First-principles data

crystal, space group, functional, remark, mean electron effective mass [m_e]
CS2, Cmce, r2SCAN+D3(BJ), doubtful, 1.08